- amorphous InGaZnO4 (cooled at 270 K/ps), In atom (with a share of the trapped electrons; neighbours O at 2.05, 2.13 and 2.18 Å; nearest metal In at 2.80 Å; 4.16 Å from the defect) at an O vacancy holding one H (charge -1; as H on metal; the missing O was bonded to 2 In and 2 Ga; nearest metals Ga at 1.8 Å, Ga at 2.3 Å, In at 2.5 Å, Zn at 3.4 Å and In at 3.5 Å): r2SCAN (remark: not checked against measurements; a learned potential made the glass; the structure isn't a minimum in HSE06; it may ionize in a larger cell; metals trap two of the electrons, and in HSE06 such forms are almost never as stable as charge +1; includes a lasting rearrangement of the glass; without the cell's charged background, about 0.2 eV higher per unit of positive charge; with the core hole its sign may differ) initial-state In 1s binding-energy shift (relative to its element's mean in the defect-free film) 0.09 eV, initial-state In 1s binding-energy shift (relative to the same atom without the defect) 0.55 eV
- dissociative (e,2e) ionization of gas-phase Co(CO)(NO)(PH3) to CO⁺ and neutral Co(NO)(PH3): ωB97M-V//ωB97X-D3(BJ) (remark: not checked against measurements; spin-contaminated) thermochemical threshold energy at 0 K 15.55 eV
- N on Se's site in free-standing monolayer 1T-HfSe2: r²SCAN+rVV10 + spin-orbit coupling (remark: a shallow level, mostly set by the cell's size; depends on the cell's size; such values missed their lab check) transition level above valence band (0/-1) 0.15 eV, transition level below conduction band (0/-1) 0.63 eV, transition level relative to the vacuum level (0/-1) -5.56 eV
- gas-phase dissociative ionization e⁻ + SnH2(NMe2) → SnH2 + NMe2⁺ + 2 e⁻: B2GP-PLYP-D3(BJ)//ωB97X-D3(BJ) (remark: not checked against measurements; a ground state's spin is unsure; the ion is taken intact, though it has a lower isomer) thermochemical threshold energy at 0 K 10.45 eV
- normal-density SiO<sub>2</sub> continuous random network generated by bond switching, one H2 molecule, at one cell's bottleneck, centred 2.53 Å from the nearest atom of the undisturbed glass, closest contact H to O 2.58 Å: r²SCAN on r²SCAN+rVV10 geometries (remark: the same calculation in r2SCAN+rVV10 missed its lab check on average over such films; the glass is a bond-switching model) barrier to permeation (highest point of the easiest path through the glass, relative to the free gas) 0.14 eV, barrier to diffusion (highest point of the easiest path through the glass, relative to the lowest site) 0.18 eV
- amorphous HfO2 with 6.7 OH per nm², reaction O-[C4H12NSi]* + HfCp(NMe2)3 → O-Hf(C5H5)(NMe2)2* + [C4H12NSi]NMe2 (HfCp(NMe2)3 = (cyclopentadienyl)tris(dimethylamido)hafnium) at a full inhibitor layer of bis(dimethylamino)dimethylsilane (bound by SiMe2(NMe2)2 + H* → SiC4H12N* + C2H7N; 1.7 per nm²), 1.19 nm² cell, gas at 10 Pa: transition-state theory on rev-vdW-DF2//r²SCAN+rVV10 (remark: not checked against measurements; a higher saddle may lie on the way; an unconfirmed saddle; one patch of a glass that a learned potential made; other bonds change too; with estimated vibrations) log10 of the net rate per site in s⁻¹, ignoring competing reactions (150 °C) -25.5, log10 of the net rate per site in s⁻¹, ignoring competing reactions (250 °C) -22.0, log10 of the net rate per site in s⁻¹, ignoring competing reactions (350 °C) -19.6
- beta-silicon nitride, vacant N lattice site, 2c (on the threefold axis) N site, charge +1, no free-carrier scattering, 1e20 defects/cm³, averaged over directions: HSE06 (partly with r²SCAN force constants) + T-matrix and Boltzmann transport (remark: the same calculation in r2SCAN missed its lab check on dopants that give free carriers; the defect's scattering is probably a little low; this method makes the pure crystal's conductivity far too high; a lower structure may have been missed; this charge state may not be the stable one) added thermal resistivity at 300 K 4.7 m K/kW
- reaction MoCp(NH)* → Mo(NH)* + (Cp)* on Mo/N-terminated β-Mo2N(001): rev-vdW-DF2 (remark: this method missed its lab check; the saddle has no imaginary mode on a rigid slab; close to its periodic image, so may depend on the cell's size; a much lower path may exist; DFT didn't follow the whole path) activation barrier from the adsorbed reactant 1.78 eV
- the second transition state in the aqueous oxidation of the Si-Si bond of Si(SiH3)2(OH)-SiH3 (a cluster model of silicon) by peracetic acid with HF, 3 further explicit waters, etchant at 1 mol/L, its parts already together, multistep oxidation; at this point: Si-O forms, Si-Si breaks and O-O breaks: B3LYP-D4/C-PCM Si-Si distance (bond to the leaving group) 2.424 Å, magnitude of the imaginary frequency 342 cm-1
- initially bare Cu(111), after adsorbing 1.5 O per nm², reaction 1/2 O2(g) → O(surface), 0.66 nm² cell: r²SCAN+rVV10 (remark: this method missed its lab check) mean reaction energy (from zero up to this coverage) -1.88 eV
- O vacancy near the interface of orthorhombic Hf<sub>0.5</sub>Zr<sub>0.5</sub>O<sub>2</sub>(100) on amorphous Al<sub>2</sub>O<sub>3</sub>, 0.7 Å into the amorphous Al2O3 from interface 1, total charge +2, reaction: H in the O vacancy + H on a nearby anion → the vacancy + H2: HSE06 (remark: one path at one site in one model; the reactants have a lower arrangement; not checked against measurements) forward barrier 0.60 eV, reaction energy (final less initial state) 0.39 eV
- Ge(100)-(2×1) with coadsorbed OH and H (one pair per dimer, all OH along one edge of the dimer row), band of the Hf-Cl stretch of Cl bonded to Hf (the lower in wavenumber of 2 such; one mode per cell) at the reacting site after the step O-H* + HfCl4 → O-HfCl3* + HCl, 1.3 nm² cell: PBEsol (remark: the product may have lower forms) harmonic wavenumber 299 cm-1
- the aqueous cleavage of the Si-C bond of Si(OH)2-CH2 in the ring Si(OH)2CH2(SiH2CH2)2 (a cluster model of SiC or SiCO) by F⁻, 3 further explicit waters, etchant at 1 mol/L, associative path: ωB97M-V/C-PCM//B3LYP-D4 (remark: this method missed its lab check) Gibbs energy of the reactant complex relative to the separated reactants (25 °C) 17.0 kJ/mol, Gibbs energy of the first transition state relative to the separated reactants (Si-F forms, 25 °C) 64.3 kJ/mol, Gibbs energy of the intermediate relative to the separated reactants (adduct, 25 °C) 55.7 kJ/mol, Gibbs energy of the second transition state relative to the separated reactants (Si-C breaks and H transfer, 25 °C) 136.4 kJ/mol, Gibbs energy of the product complex relative to the separated reactants (25 °C) -51.9 kJ/mol
- the reaction 2 Ir(Me-amd)(CO)2(g) + 11 AlH3(N(CH3)3)(g) → Ir2Al9(s) + 2 AlH2(Me-amd)(g) + 11 N(CH3)3(g) + 4 CO(g) + 29/2 H2(g), Me-amd: N,N'-dimethylacetamidinate: optB88-vdW//rev-vdW-DF2 (remark: this method missed its lab check, putting depositions too far uphill) electronic reaction energy -2.91 eV, reaction free energy with each gas at 1 bar (200 °C) -14.61 eV, reaction free energy with each gas at 1 bar (300 °C) -16.85 eV, reaction free energy with each gas at 1 bar (400 °C) -19.11 eV
- the gas-phase dissociative electron attachment e⁻ + InCl2(OCH2CF3) → InCl(OCH2CF3) + Cl⁻: B2GP-PLYP-D3(BJ)//ωB97X-D3(BJ) (remark: not checked against measurements) thermochemical threshold energy at 0 K 0.18 eV
- CH<sub>3</sub>CHCH<sub>2</sub>(ads) on Rh(111): optB88-vdW//rev-vdW-DF2 (remark: the same calculation in rev-vdW-DF2 missed its lab check on binding energies) harmonic free energy of adsorption at 10 Pa (200 °C) 0.00 eV, harmonic free energy of adsorption at 10 Pa (300 °C) 0.26 eV, harmonic free energy of adsorption at 10 Pa (400 °C) 0.51 eV
- HfSiO4 [I41/amd], vacancy of Si, net spin 1 μB at charge -3 and 0 μB at charge -4, in a metastable form at charge -3: HISS (remark: one charge is never the lowest (negative U); an unsure charge correction; the carrier changes its orbital on the way; such barriers missed their lab check, and real ones can be far lower) classical capture barrier from the configuration-coordinate curves (electron capture at charge -3) 2.21 eV, Marcus capture barrier (electron capture at charge -3) 2.29 eV, Marcus capture barrier (hole capture at charge -4) 0.43 eV
- gaseous Ir(SiH3)(chd), chd: 1,3-cyclohexadiene: ωB97X-D3(BJ) dipole moment 4.38 D
- surface reaction SiCl<sub>2</sub>_ads → SiCl_ads + Cl_ads on single-crystal Ru(0001): RPBE//rev-vdW-DF2 activation barrier from the adsorbed reactant 0.12 eV, energy of the transition state relative to the gas-phase reactant -2.37 eV
- 2H-tungsten disulfide, defect pair of nitrogen on the sulfur site and a sulfur vacancy, 2H polytype, at the measured lattice, charge +1, atom: S with 3 W at 2.37 to 2.42 Å, 3.3 Å from the defect: HSE06 ΔSCF on r²SCAN geometries (remark: such values missed their lab check, which had only other elements) core-level S 2p binding-energy shift (relative to the perfect crystal) 0.57 eV
- an O vacancy in a stack of monoclinic HfO2(001) between TaC(001) electrodes, 2.1 Å from the electrode's outer plane at interface 1, at a site bonded to 2 Hf + 1 Ta, 7.5×10¹³ per cm²: PBEsol (remark: one site in one model; includes another atom's leaving its site; not checked against measurements) formation energy at the electrode's Fermi level (against O2 molecules) 4.77 eV, scavenging energy to move this site's O into the electrode (negative if favourable) (between the electrode's inner atoms) 5.84 eV, scavenging energy to move this site's O into the electrode (negative if favourable) (in a vacancy of C that the electrode already has) 2.14 eV, energy to move this site's O to the nearer interface (negative if favourable) 1.12 eV
- clean (110) surface of molybdenum, reaction GaMe3 → GaMe2* + Me* (GaMe3 = trimethylgallium) at a full inhibitor layer of butanethiol (bound by BuSH → C4H9S* + ½ H2; 5.9 per nm²), less one molecule per cell,, 1.54 nm² cell: optB88-vdW//r²SCAN+rVV10 (remark: not checked against measurements; the top may be a constrained point on the way into the layer) transition-state energy (relative to the separated reactants) 0.21 eV
- In-Ga-Zn oxide (amorphous, 2:3:1 metal atomic ratio), In atom (bonded to 5 O; 3.86 Å from the defect) at an O vacancy holding one H (charge +1; as H on metal; the missing O was bonded to 1 In and 2 Ga; nearest metals Ga at 2.0 Å, In at 2.0 Å, Ga at 2.4 Å, Ga at 3.5 Å and Zn at 3.5 Å): r2SCAN (remark: such values missed their lab check, which had only other elements; a learned potential made the glass) quadrupole coupling C_Q of ¹¹⁵In 204 MHz, field-gradient asymmetry η 0.32
- Ir(acac)(CO)<sub>2</sub>* on the Ir(111) surface, acac: acetylacetonate: optB88-vdW//rev-vdW-DF2 (remark: the same calculation in rev-vdW-DF2 missed its lab check on binding energies) harmonic free energy of adsorption at 10 Pa (200 °C) -1.56 eV, harmonic free energy of adsorption at 10 Pa (300 °C) -1.26 eV, harmonic free energy of adsorption at 10 Pa (400 °C) -0.97 eV
- Si(001)-2×1 with adsorbed H on all spectator sites, gain peak (mostly the Si-H stretch of SiH2 bonded to C and Cl) in the infrared difference spectrum (after less before, reacting groups only, field normal to the surface, 20 cm-1 line width) of the step SiH2Cl2(g) → SiH2Cl* + Cl* (at the two atoms of one dimer (bare Si and bare C)), 2.4 nm² cell: r²SCAN+rVV10 (remark: not checked against measurements; this method's intensities are noisy on Si and Ge, and weak ones by twofold or more; the product may have lower forms) infrared intensity gained (per cell, as that of one line of the same height) 4.4 km/mol
- gaseous (hexafluoroacetylacetonato)(vinyltrimethylsilane)copper (Cu(hfac)(vtms)), F atom (bonded to C; one of 6 alike), isolated molecule: r²SCAN+rVV10 bond length F-C 1.34 Å
- amorphous oxide of In and Zn in the atomic ratio 1:5, O atom (bonded to 1 In and 3 Zn; 3.27 Å from the defect) at an O vacancy (charge 0; the missing O was bonded to 4 Zn; nearest metals Zn at 1.5 Å, Zn at 1.8 Å, Zn at 2.0 Å, Zn at 2.4 Å and Zn at 3.2 Å): HSE06 on r²SCAN geometries (remark: such values missed their lab check; a learned potential made the glass) quadrupole coupling C_Q of ¹⁷O -1.97 MHz
- the gas-phase dissociative ionization e⁻ + PO2I → POI⁺ + O + 2 e⁻: B2GP-PLYP-D3(BJ)//ωB97X-D3(BJ) (remark: not checked against measurements) thermochemical threshold energy at 0 K 14.56 eV
- clean (110) surface of tungsten, tricarbonyl(trimethylenemethane)ruthenium adsorbed on a full inhibitor layer of butanal (bound by butanal → C4H7O* + ½ H2; 4.0 per nm²), less one molecule per cell,, 1.48 nm² cell: r²SCAN+rVV10 (remark: not checked against measurements; it binds more strongly between the inhibitors) molecular adsorption energy (negative if bound) -0.91 eV
- gaseous BCl2(NH2), name: aminodichloroborane: binary-encounter-Bethe (BEB) theory on Hartree-Fock orbitals with an ωB97M-V threshold (remark: not checked against measurements) total electron-impact ionization cross section at 12 eV 0.100 Å², total electron-impact ionization cross section at 15 eV 1.08 Å², total electron-impact ionization cross section at 20 eV 3.35 Å², total electron-impact ionization cross section at 30 eV 6.67 Å², total electron-impact ionization cross section at 50 eV 9.48 Å², total electron-impact ionization cross section at 70 eV 10.1 Å²
- As-doped 4H-SiC (P6₃mc, 0.781% of Si sites substituted, 3.8×10²⁰ cm⁻³), periodic array of neutral dopants, site beside 4 C (quasi-cubic), at the undoped r2SCAN lattice, site symmetry 3m, no spin-orbit coupling: LAK on r²SCAN geometries (remark: the same calculation in HSE06 missed its lab check; another form is close in energy, and other methods may prefer it) optical effective mass along c (undoped host with as many electrons in rigid bands) 0.460 m_e, optical effective mass perpendicular to c (undoped host with as many electrons in rigid bands) 0.405 m_e
- tetragonal PbTiO<sub>3</sub> with Fe replacing Ti at the 180° domain wall on (100), with a and b clamped to SrTiO3, charge -1, defect at (0.5, 0.5, 0.5) of the non-polar parent's cell, one defect per 65 Å² of wall: r²SCAN+rVV10 (remark: not checked against measurements; uncorrected for its images' field, which can attract the wall) binding energy to the wall (positive if they attract) 0.062 eV, size of its energy difference between the two domains 0.000 eV